Simulation summary

Within DFT-LDA, the (001) surface of Tl2ZrBr6 in C2/m (12.2 Å film) is found to have a surface formation energy of 0.12 J/m^2.

A Va_Cs^{×} center in monoclinic Cs2BaI4 in C2/m (pure-element reservoirs, 28-atom supercell) was studied in SevenNet-0 (machine-learned potential), where its formation enthalpy equals 2.50 eV.

The (110) surface of Sn2SSe2Te in Imm2 (5.4 Å film) was studied in DFT (PBEsol), where its mean density of states in a window of roughly ±0.2 eV centred on EF equals 0.198 states/eV per atom.

An Y_La^{×} center in rhombohedral LaYBi2 in R-3m (cell size N_atoms = 28) was studied in r2SCAN meta-GGA, where its average outward relaxation of the first-neighbor shell around the defect equals -0.071 Å and its largest atomic shift in the host crystal equals 0.073 Å.

A 2D slab of monoclinic Pb2CdO2I2 in C2/m (1-layer) was studied in r2SCAN+rVV10, where its mean nearest-neighbor separation equals 2.459 Å, its out-of-plane distance between the outermost atoms equals 4.494 Å, its lattice parameter along the a axis equals 4.004 Å and its b equals 12.52 Å.

Within DFT (PBEsol), Sn2PbCdS4 in P4/mmm is found to have a calculated VBM–CBM gap of 0.00 eV.

Within r2SCAN meta-GGA, a (010)-oriented surface of orthorhombic barium magnesium fluoride (BaMgF4) in Cmcm (7.2 Å thick layer) is found to have a surface formation energy of 0.33 J/m^2.

the (010) orthorhombic MgPdGa surface in Pnma (8.3 Å thick layer) was studied in r2SCAN meta-GGA, where its surface formation energy equals 1.19 J/m^2.

Within optB88-vdW, a (110) film of MgRuGa (about 14 Å thick) is found to have a mean density of states in a window of roughly ±0.2 eV centred on EF of 0.576 states/eV per atom.

A Mg_Ag center in trigonal KAgSiF6 in P312 (on 1 of 6 sublattice sites) was studied in r2SCAN+D3(BJ) (remark: doubtful: the result may have an error that comes from the set-up or the analysis), where its largest atomic spin magnetic moment equals 0.134 μB.

A (100)-cut slab of HfAgZn (approximately 8 Å thick, indexed in the unit cell of the ordered structure) was studied in DFT (PBEsol), where its work function Φ equals 3.92 eV.

A La_Ta center (site 2 of 2) in monoclinic tantalum ditelluride in C2/m (doped with 11.1% lanthanum) was studied in r2SCAN+D3(BJ)-ATM+SOC (remark: doubtful: the cells may differ in a second way, such as a distortion that only some of them made, so their differences needn't come from the stated change), where its mean density of states in a window of roughly ±0.4 eV centred on EF equals 0.437 states/eV per atom.

A S_N center (site 1 of 2) in hexagonal Sc4GaN3 in P6_3/mmc (doped with 16.7% sulfur) was studied in r2SCAN+SOC, where its mean density of states in a window of roughly ±0.4 eV centred on EF equals 0.290 states/eV per atom.

the (110) tetragonal TiMnRh2 surface in P4/mmm (8.7 Å thick layer) was studied in DFT-LDA, where its magnetic moment equals 1.07 μ_B/atom.

A neutral Al-on-Si antisite in NaAlSi in P4/nmm (24-atom cell, from the pure elements) was studied in MS2 (remark: doubtful: it includes the strain energy of another functional's geometry), where its formation enthalpy equals 0.69 eV.

Within PET-OMat-S (machine-learned potential), the (010) surface of ScWO4 in Cmmm (10.4 Å film) is found to have a surface formation energy of 0.71 J/m^2.

Within DFT (PBEsol), a neutral Sn vacancy (site 2 of 8) in Sn8Si7C in P1 (32-atom cell, from the pure elements) is found to have a formation enthalpy of 1.37 eV.

rhombohedral Rh3InGaS2 in R-3m was studied in HSE06 hybrid DFT, where its stiffness matrix element C33 equals 204.0 GPa, its stiffness matrix element C44 equals 39.99 GPa, its highest Γ-point phonon frequency of the simulation cell equals 460.6 cm⁻¹, its Poisson's ratio (Hill) equals 0.306, its polycrystalline longitudinal sound velocity equals 4.966 km/s and its aggregate shear-wave velocity VS equals 2.623 km/s.

A Si_Cu center in chalcopyrite copper indium telluride (on 1 of 8 sublattice sites) was studied in HSE06 hybrid DFT (remark: doubtful: it includes the strain energy of another functional's geometry), where its energy of substitution equals 3.46 eV.

Within r2SCAN meta-GGA, P substituting for As in MgPd7As2Te2 in I4/mmm (1 in 4) is found to have a mean density of states in a window of roughly ±0.4 eV centred on EF of 0.390 states/eV per atom.

orthorhombic TaIr in Pmma was studied in r2SCAN-L, where its mean density of states in a window of roughly ±0.4 eV centred on EF equals 0.769 states/eV per atom.

Within r2SCAN+SOC, a Bi_Sn center (site 2 of 3) in orthorhombic La2PdCu3Sn4 in C222 (on 1 of 12 sublattice sites) is found to have a mean density of states in a window of roughly ±0.4 eV centred on EF of 0.415 states/eV per atom.

Within HSE06 hybrid DFT, the (100) tetragonal AgCuAl2Te4 surface in I-42m (6.1 Å thick layer) is found to have a mean nearest-neighbor separation of 2.525 Å, a vertical distance between the film's topmost and bottommost nuclei of 6.721 Å and a shortest nearest-neighbor distance of 2.423 Å.

Within r2SCAN meta-GGA, a Zn_Bi center in tetragonal scheelite bismuth vanadate (on 1 of 4 sublattice sites) is found to have an energy of substitution of 2.31 eV.

A Hf_Y center in rhombohedral Y3In3ZrTe8 in R-3m (on 1 of 6 sublattice sites) was studied in DFT-LDA (remark: doubtful), where its net μ_spin per cell equals 0.051 μB and its largest atomic spin magnetic moment equals 0.018 μB.

Mg4CuO5 in I4/mmm was studied in r2SCAN meta-GGA, where its mean density of states in a window of roughly ±0.2 eV centred on EF equals 0.097 states/eV per atom, its spin polarization around the Fermi energy equals -96.17 % and its largest atomic spin magnetic moment equals 0.650 μB.

Within TPSS, a C_B center in alpha-molybdenum diboride (on 1 of 16 sublattice sites) (remark: doubtful: it includes the strain energy of another functional's geometry) is found to have an energy of substitution of 1.98 eV.

the (100) orthorhombic ordered In0.2Ga0.8Sb surface in Imm2 (8.8 Å thick layer) was studied in BEEF-vdW, where its calculated Eg (direct) equals 0.712 eV.

the (11-20) rhombohedral HfTaNb2C4 surface in R3m (6.3 Å thick layer) was studied in DFT (PBEsol), where its mean density of states in a window of roughly ±0.2 eV centred on EF equals 0.406 states/eV per atom.

A (0001)-cut slab of Mn2Bi3 (with a thickness of about 9 Å) was studied in PBEsol+DMFT, where its calculated VBM–CBM gap equals 0.00 eV.

A (110)-cut slab of NbPdZn2 (thickness ≈ 8 Å, indices referred to the ordered cell, Ta substituted for the outermost Nb) was studied in HSE06 hybrid DFT, where its calculated VBM–CBM gap equals 0.00 eV.

Within v2-sregTM, tetragonal La2Au4CuGa3 in P-4m2 is found to have a mean density of states in a window of roughly ±0.4 eV centred on EF of 0.564 states/eV per atom.